## In3AlP4 in No. 166
r2SCAN+SOC results
electronic density of states near the Fermi level (within about 0.4 eV): 0.410 states/eV per atom

## Mg3RhCu2 in No. 164, neutral O in an interstitial position, supercell size: 36 atoms
HSE06 results
electronic density of states near the Fermi level (within about 0.4 eV): 0.306 states/eV per atom

## HfTaV2Ge2 in No. 99, Hf-site Ti, on 1 of 4 sublattice sites
PBEsol results
electronic density of states near the Fermi level (within about 0.4 eV): 0.496 states/eV per atom

## Sc4Sb2PS in No. 10, neutral S antisite on the P site, supercell size: 32 atoms
HSE06 results
electronic density of states near the Fermi level (within about 0.4 eV): 0.302 states/eV per atom

## AuAg in P-3m1, neutral Ag vacancy, 36-atom cell
PBEsol results
remark: doubtful
electronic density of states near the Fermi level (within about 0.4 eV): 0.337 states/eV per atom

## ScHf3N2 in No. 164, neutral H in an interstitial position, supercell size: 36 atoms
r2SCAN+D3(BJ) results
electronic density of states near the Fermi level (within about 0.4 eV): 0.619 states/eV per atom

## IrPt3Ge4 in No. 6
r2SCAN results
electronic density of states near the Fermi level (within about 0.4 eV): 0.253 states/eV per atom

## Mg3YPd4 in P4/mmm, neutral Y vacancy, 32-atom cell
HSE06 results
electronic density of states near the Fermi level (within about 0.4 eV): 0.299 states/eV per atom

## Y5Sn3 in No. 193, Sn-site Zn, on 1 of 12 sublattice sites
BEEF-vdW results
electronic density of states near the Fermi level (within about 0.4 eV): 0.765 states/eV per atom

## Pd6NiCu in No. 12, neutral Pd vacancy defect (next to 3 Cu, 1 Ni and 8 Pd), supercell size: 32 atoms
HSE06 results
electronic density of states near the Fermi level (within about 0.4 eV): 0.478 states/eV per atom
spin polarization near the Fermi level: -46.49 %
highest spin magnetic moment among all atomic sites: 1.596 Bohr magnetons

## Sn3Ge2Si7 in No. 8
AM05 results
electronic density of states near the Fermi level (within about 0.4 eV): 0.114 states/eV per atom

## InGa4As2Sb3 in No. 160
LDA results
electronic density of states near the Fermi level (within about 0.4 eV): 0.045 states/eV per atom

## Ge3Si7C2 in P3m1, neutral O interstitial, 36-atom cell
PBEsol results
remark: doubtful: the cells may differ in a second way, such as a distortion that only some of them made, so their differences needn't come from the stated change
electronic density of states near the Fermi level (within about 0.4 eV): 0.128 states/eV per atom

## Y8ZnAl2 in C2/m
HISS results
electronic density of states near the Fermi level (within about 0.4 eV): 0.731 states/eV per atom

## Ta3Nb5Pb in No. 44
r2SCAN results
remark: doubtful: the cells may differ in a second way, such as a distortion that only some of them made, so their differences needn't come from the stated change
electronic density of states near the Fermi level (within about 0.4 eV): 0.869 states/eV per atom
enthalpy of mixing ΔH_mix from the I4/mmm end members Nb8Pb and Ta8Pb: -2.428 meV/atom

## AgSb2F12 in No. 2
HSEsol+SOC results
electronic density of states near the Fermi level (within about 0.4 eV): 0.171 states/eV per atom

## Pd2Te3 in No. 164, neutral native Te interstitial, supercell size: 30 atoms
HISS results
electronic density of states near the Fermi level (within about 0.4 eV): 0.422 states/eV per atom

## Zr5Mo in No. 123
r2SCAN results
electronic density of states near the Fermi level (within about 0.4 eV): 1.421 states/eV per atom

## AlB2 in P6/mmm, Co substituting for Al, 1 in 18
r2SCAN results
remark: doubtful
electronic density of states near the Fermi level (within about 0.4 eV): 0.108 states/eV per atom
net spin magnetic moment per cell: 2.296 Bohr magnetons

## LaNi2Ag3 in No. 191
vdW-DF2 results
electronic density of states near the Fermi level (within about 0.4 eV): 0.499 states/eV per atom

## CaRuBi2O8 in No. 10
SOGGA results
electronic density of states near the Fermi level (within about 0.4 eV): 0.438 states/eV per atom

## Fe5Pt4Ni7 in No. 47, Ni-site Zn (site 1 of 5), 7.14% Zn doping
PBEsol results
electronic density of states near the Fermi level (within about 0.4 eV): 0.898 states/eV per atom
spin polarization near the Fermi level: -49.65 %
net spin magnetic moment per cell: 40.66 Bohr magnetons
highest spin magnetic moment among all atomic sites: 3.028 Bohr magnetons

## Hf2Zr2NbS10 in P3m1, neutral S vacancy (site 8 of 10), 45-atom cell
r2SCAN+rVV10 results
electronic density of states near the Fermi level (within about 0.4 eV): 0.366 states/eV per atom

## Sc6NiGa2 in No. 189, neutral Sc vacancy defect (14-fold site), supercell size: 27 atoms
PBEsol results
electronic density of states near the Fermi level (within about 0.4 eV): 1.242 states/eV per atom
highest spin magnetic moment among all atomic sites: 0.000 Bohr magnetons